Simulation summary

With PET-OMat-S (machine-learned potential), we obtain for an Au-on-Rh substitution in CoRh3 (P6_3/mmc) (1 of 18 replaced) an energy of substitution of 0.63 eV.
Calculations on an Au-on-Ag substitution in wurtz-stannite GaCd2AgS4 (1 of 4 replaced) with r²SCAN+rVV10 (remark: doubtful: it includes the strain energy of another functional's geometry) yield an energy of substitution of 0.72 eV.